a-InGaZnO4, In atom (with a share of the trapped electrons; neighbours O at 2.10, 2.14, 2.17 and 2.38 Å; nearest metal In at 2.80 Å; 2.7 Å from the defect) at interstitial H (charge -1; as a hydroxyl; nearest metals Zn at 2.2 Å, Ga at 2.4 Å, Ga at 2.6 Å, In at 2.7 Å and Ga at 3.1 Å) by r2SCAN ΔSCF (remark: not checked against measurements; a learned potential made the glass; the structure isn't a minimum in HSE06; metals trap two of the electrons, and in HSE06 such forms are almost never as stable as charge +1; includes a lasting rearrangement of the glass; without the cell's charged background, about 0.2 eV higher per unit of positive charge) -> core-level In 3d binding-energy shift (relative to its element's mean in the defect-free film) -0.40 eV